compound & symmetry & method & remark & net magnetic moment [μB per atom] \\
\hline
Li2CoSnO4 & P2/m & HSE06 & - & 0.00 \\
Mn9Fe4Ga11 & Cmmm & r²SCAN & the magnetic order is undecided & 0.15 \\